{"compound": "CaSb2Sr2", "space_group": "#164", "method": "PET-OMAD-S (machine-learned potential)", "volume [Å³ per atom]": 35}